DFT results

At the r²SCAN+rVV10//rev-vdW-DF2 level, the dissociation of adsorbed NH2 into adsorbed NH and H on Ir(100) (remark: the same calculation in rev-vdW-DF2 missed its lab check) shows an activation barrier from the adsorbed reactant of 1.32 eV.

According to optB88-vdW//rev-vdW-DF2, *HCOOH → *HCOO + *H on CH2CHCH2*-precovered Ru(0001), 2.9 CH2CHCH2* nm⁻² (in-plane cell area 1.02 nm²) (remark: the same calculation in rev-vdW-DF2 missed its lab check on clean surfaces' barriers) has an activation barrier from the adsorbed reactant of 0.11 eV, a reverse activation barrier from the separately adsorbed products of 1.34 eV and an energy of the transition state less that on the clean surface, both relative to the gas of -0.25 eV.

According to r²SCAN+rVV10//rev-vdW-DF2, Cl loss from SiCl4* to form SiCl3* and Cl* on the Si-terminated (111) facet of C54-type TiSi2 already bearing 13.2 F adatoms per nm² (in-plane cell area 1.36 nm²) (remark: the same calculation in rev-vdW-DF2 missed its lab check on clean surfaces' barriers; the surface itself rearranges; the layer rearranges into a lower form than its reference; the layer has a lower arrangement that the search missed; the barrier may be too high, as the path starts above the reactants' lowest state; counts from the reactant's rearranged layer; the top may be too high, as its layer is in a higher form than the reactant's; the search may have missed a lower arrangement of the layer; may include a further rebuilding of the surface; the layer is metastable) has an activation barrier from the adsorbed reactant of 2.87 eV.

According to optB88-vdW//rev-vdW-DF2, the reaction RuCl2(CO)3* → RuCl2(CO)2* + CO* on Al-terminated RuAl(100) precovered with 1.9 CH3CH(CH2)CH3 per nm² (1.07 nm² cell) (remark: the same calculation in rev-vdW-DF2 missed its lab check on clean surfaces' barriers; it may split as it lands) has an activation barrier from the adsorbed reactant of 0.92 eV.

According to RPBE//rev-vdW-DF2, Hf(NH3)F(a) → HfF(a) + NH3(a), HfN(100), Hf/N termination has an activation barrier from the adsorbed reactant of 0.94 eV.

According to r²SCAN+rVV10//rev-vdW-DF2, the reaction Rh(acac)3* → Rh(CH3C(O)CHC(CH2)O)(acac)2* + H* on Rh(111) predosed with 15.9 Zn per nm² (1.57 nm² cell, acac: acetylacetonate) (remark: the same calculation in rev-vdW-DF2 missed its lab check on clean surfaces' barriers; the slab's lower magnetic state isn't used) has an activation barrier from the adsorbed reactant of 1.54 eV and an energy of the transition state relative to the gas-phase reactant of 0.89 eV.

At the r²SCAN+rVV10//rev-vdW-DF2 level, the surface reaction SiH(CH3)3_ads → SiH(CH3)2_ads + CH3_ads on Mo(110) with a Br precoverage of 5.3 × 10¹⁴ atoms/cm² (in-plane cell area 1.12 nm²) (remark: the same calculation in rev-vdW-DF2 missed its lab check on clean surfaces' barriers; the layer rearranges into a higher form than its reference, and a lower one may exist; only an estimate, as no saddle converged) shows an activation barrier from the adsorbed reactant of 0.58 eV.

According to RPBE//rev-vdW-DF2, SiICH3* → SiCH3* + I* on Si/Ti-terminated Ti5Si3(0001) (remark: the program warned about an electronic state; the saddle is mainly another motion than the bond's breaking) has an activation barrier from the adsorbed reactant of 0.51 eV.

At the RPBE//rev-vdW-DF2 level, the reaction NiCpN* → Ni(Cp)* + N* on Al-terminated NiAl(100) shows an activation barrier from the adsorbed reactant of 0.44 eV.

At the RPBE//rev-vdW-DF2 level, the elementary step cyclo[C(CH3)CHCCHCH]* → cyclo[C(CH2)CHCCHCH]* + H* on D0₂₃-type ZrAl3(110) with Al termination shows an activation barrier from the adsorbed reactant of 1.28 eV.

At the optB88-vdW//rev-vdW-DF2 level, the reaction Al(N(CH3)2)3* → Al(N(CH3)2)2* + N(CH3)2* on Al-terminated θ-CuAl2(001) precovered with 2.2 acac per nm² (1.83 nm² cell, acac: acetylacetonate) (remark: the same calculation in rev-vdW-DF2 missed its lab check on clean surfaces' barriers; the surface itself rearranges; the layer rearranges into a higher form than its reference, and a lower one may exist; the layer has a lower arrangement that the search missed) shows an activation barrier from the adsorbed reactant of 1.69 eV.

At the rev-vdW-DF2 level, SiH4* → SiH3* + H* on Si-terminated Mo3Si(110) with 17.7 Si/nm² preadsorbed (in-plane cell area 1.35 nm²) (remark: this method missed its lab check on clean surfaces' barriers; the saddle has no imaginary mode on a rigid slab; the search may have missed a lower arrangement of the layer) shows an activation barrier from the adsorbed reactant of 0.73 eV and an energy of the transition state relative to the gas-phase reactant of 0.39 eV.

According to RPBE//rev-vdW-DF2, the reaction MoI* → Mo* + I* on Mo/Si-terminated tetragonal MoSi2(110) has an activation barrier from the adsorbed reactant of 0.70 eV.

According to RPBE//rev-vdW-DF2, the reaction Al(CH3CH(CH2)CH3)2(iPr-amd)* → Al(CH3CH(CH2)CH3)(iPr-amd)* + CH3CH(CH2)CH3* on Al/Cu-terminated η2-CuAl(001) (axes b < c < a) (iPr-amd: N,N'-diisopropylacetamidinate) (remark: the reactant is unbound in this method, so this means little) has an activation barrier from the adsorbed reactant of 0.13 eV.

At the optB88-vdW//rev-vdW-DF2 level, the reaction Ni(iPr-amd)* → Ni(CH3CH(CH2)NC(CH3)NCH(CH3)CH3)* + H* on Ni/Si-terminated NiSi(010) (axes b < a < c) (iPr-amd: N,N'-diisopropylacetamidinate) (remark: the same calculation in rev-vdW-DF2 missed its lab check; the barrier may be too low, as DFT didn't follow the whole path) shows an activation barrier from the adsorbed reactant of 1.29 eV.

According to optB88-vdW//rev-vdW-DF2, AlCl3(a) → AlCl2(a) + Cl(a) on Al-terminated Al3Ta(110) predosed to a coverage of 5.7 I atoms/nm² (in-plane cell area 1.4 nm²) (remark: the same calculation in rev-vdW-DF2 missed its lab check on clean surfaces' barriers) has an activation barrier from the adsorbed reactant of 0.62 eV.